Simulation summary

InGaZnO₄ in the amorphous state, O atom (bonded to 2 In and 1 Ga at 1.84 to 2.12 Å), quenched structure 6, no defects; r2SCAN (remark: such values missed their lab check; a learned potential made the glass); ¹⁷O quadrupole coupling constant (C_Q): 4.23 MHz; electric field gradient asymmetry parameter: 0.24